Simulation summary

Y2RhSi2 (C2/m) by r2SCAN+rVV10 → γ (most stable face and termination) 1.29 J m⁻², WF of the most easily formed facet in its most stable termination 2.94 eV
tetragonal Ta5Ge3(213) (I4/mcm, #140) by r²SCAN → surface energy γ 2.03 J m⁻²